{"compound": "N3 Ta2 V1", "space_group": "P-62c", "method": "HSE06", "remark": "doubtful: it includes the strain energy of another functional's geometry", "formation enthalpy [eV atom⁻¹]": -1.20}
{"compound": "Ag1 B1 Se2", "space_group": "I-42d", "method": "PBEsol", "formation enthalpy [eV atom⁻¹]": -0.06}